Formula; System; Theory; Remark; Result
polar orthorhombic (Pca21) ZrO2 with In on 12.5% of the cation sites and Nb on 12.5% of the cation sites; unstressed, disorder represented by a single Zr24In4Nb4O64 quasirandom cell; r2SCAN+rVV10; not checked against measurements; "arithmetic mean of the Voigt and Reuss bulk moduli 184 GPa; shear modulus (Voigt–Reuss–Hill average) 100 GPa"
pristine InP(110); "O atom (bonded to C, and to In of the surface; accepting an H bond from O) of intact adsorbed acetylacetone (enol), adsorption density 0.68 nm⁻²"; PBEsol ΔSCF on r2SCAN+rVV10 geometries; "its lab check passed, but had no case like this; less sure, as electrons probably drifted into a level that the hole pulls down"; O 1s binding energy (referenced to the vacuum level of the adsorbate-free surface, calibrated to one measured line) 537.24 eV
gas-phase abstraction Ru(cymene)(tmm) + OH → Ru(cyclo[C(C(CH3)2)CHCHC(CH3)CHCH])(tmm) + H2O; cymene: p-cymene, tmm: trimethylenemethane; ωB97X-D3(BJ); -; "molar reaction entropy ΔrS at T = 298 K and p = 1 bar 10.7 J/(mol K); zero-point energy correction to the reaction enthalpy -3.5 kJ mol⁻¹"
bare Ru(0001); "O atom (in C4H11OSi; bonded to C and Si) of reacted SiMe3(OEt) (split into C4H11OSi (on Ru) and CH3 (on Ru)), coverage 0.99 per nm²"; RPBE ΔSCF on r2SCAN+rVV10 geometries; "not checked against measurements; other products may be lower"; core-level O 1s binding-energy shift (relative to O bonded to C and Si in gaseous SiMe3(OEt), after adding the adsorbate-free surface's work function) -1.12 eV
TiO2 in the rutile structure; (110) thin film, -3% in-plane biaxial strain, C2/m structure, parent rutile axes a ≤ b; LDA; "the same calculation in r2SCAN+rVV10 missed its lab check; functionals give different space groups; r2SCAN+rVV10 missed a lab check of how strain shifts anatase's soft mode; undoped rutile TiO2 comes out much too soft"; "a-axis soft-mode frequency 121 cm⁻¹; soft-mode frequency ωs in the b direction 121 cm⁻¹; soft-mode frequency along the c axis 115 cm⁻¹; a-axis soft-mode contribution normalized to the a-axis ionic dielectric constant 0.18; Δε_soft/ε_ion along b 0.22; soft-mode share of the c-axis lattice permittivity 0.41"
silicon-containing [1-10] symmetric tilt boundary Σ11(113) in bcc molybdenum; solute coverage 1.01 atoms/nm²; RPBE; the same calculation in r2SCAN missed its lab check; segregation energy at the most favorable segregation site, referenced to the lowest-energy bulk Mo site (negative means segregation is favorable) -1.26 eV
superlattice intrinsic stacking fault on (1 1 1) with displacement vector 1/3[-1 -1 2] in L12 Al3Lu; -; r2SCAN + Landauer transport; this method missed its lab check on pure metals' clean boundaries; "areal resistance 0.583 fΩ m²; average probability of electron reflection 24.1 %; G/A (Landauer) 0.4128 ×10¹⁵ S/m²"
gaseous V(NH2)2⁺; triplet, cation of: diamidovanadium; r2SCAN-D4//ωB97X-D3(BJ); the singlet is spin-contaminated, so the true gap is probably about twice this; ΔE_elec(singlet − triplet) 0.55 eV
a free-standing (001) film of 6 cation layers cut from polar orthorhombic (Pca21) Hf0.5Zr0.5O2; polar axis c, Hf and Zr in alternate planes, at +1.5% biaxial strain, with 1 × (OH⁻ added on the positive face and H⁺ added on the negative face) per 27 Å² cell; r2SCAN+rVV10; not checked against measurements; "average bond distance in metal layer 1 counting from the positively polarised surface 2.091 Å; average bond distance in metal layer 2 counting from the positively polarised surface 2.157 Å; average bond distance in metal layer 3 counting from the positively polarised surface 2.153 Å; average bond distance in metal layer 4 counting from the positively polarised surface 2.152 Å; average bond distance in metal layer 5 counting from the positively polarised surface 2.149 Å; average bond distance in metal layer 6 counting from the positively polarised surface 2.108 Å"
Se-doped GaAs (F-43m, 8.1×10²⁰ cm⁻³, 3.7% of As sites substituted); non-SOC calculation, ordered array of neutral impurities, host at its undoped r2SCAN lattice constants; r²SCAN; the same calculation in HSE06 missed its lab check; calculated ΔEg (undoped host, same electron density, jellium background) -0.005 eV
an extra Ru atom in amorphous silicon oxycarbide with 9% C and no H; charge -1, Fermi level at mid-gap, mean over cells' lowest sites; r2SCAN+rVV10 on r2SCAN geometries; "not checked against measurements; the glass is a bond-switching model"; "solution energy with respect to elemental bulk Ru 4.31 eV; solution energy with a gas-phase Ru atom as reference -2.36 eV"
the reaction HCN* → CH* + N* on Si/Ti-terminated C54-TiSi2(131) (axes a < b < c); -; harmonic transition-state theory on RPBE//rev-vdW-DF2; -; "log10 of the reverse rate constant in s⁻¹ at 300 °C, per site at unit coverages -2.1; log10 of the reaction probability per gas-surface collision at 300 °C 0.0"
Si0.5Ge0.5(100)-(2×1) surface, each dimer atom capped by one F; etch step H(g) → H (on its neighbour Si), with the surface's Ge-Si parted (the first reaction of H• near the Ge-Si back bond of (*Si)2(*SiF)GeF), at a site where one Si atom starts bonded to Si at 2.35, Ge at 2.39, Ge at 2.40, Ge at 2.40 Å, 1.22 nm² cell; r2SCAN+rVV10; one random arrangement of the alloy; ZPE correction to the reaction energy (separated reactants → product) 0.18 eV
a-InGaZnO4 (low density, 5.53 g/cc); Ga atom (bonded to 4 O at 1.83 to 1.88 Å), sample 3, generated by quenching, no defect introduced; r2SCAN with semicore states; "such values missed their lab check; a learned potential made the glass; the sign means little, as η is near 1"; ⁷¹Ga C_Q -13.4 MHz
gas-phase ion-pair formation e⁻ + AlH(NMe2) → Al(NMe2)⁺ + H⁻ + e⁻; -; PBE0-D3(BJ)//ωB97X-D3(BJ); not checked against measurements; Eth (thermochemical, 0 K) 8.92 eV
gaseous ZrBr3⁻; triplet, anion of: zirconium tribromide; PBE0-D3(BJ)//ωB97X-D3(BJ); "the singlet is spin-contaminated, so the true gap may differ much; a ground state's spin is unsure"; ΔE_elec(singlet − triplet) 0.11 eV